Simulation summary

r2SCAN run on Zr3CCl4 (P3m1) finished: r2SCAN mean in-plane plasma frequency ω_p,∥ = 2.73 eV